Simulation summary

[r2SCAN+rVV10] bare α-Al2O3 (0001) substrate, surface Al atom (bonded to 3 O, and to S of the adsorbate; 0.5 Å above the adsorbate-free surface's top heavy atom) beside intact adsorbed COS, coverage 0.73 per nm²: distance from Al to its nearest bonded O neighbour = 1.70 angstrom, maximum Al–O bond length = 1.90 angstrom, r(Al_surf–S_ads) = 2.29 angstrom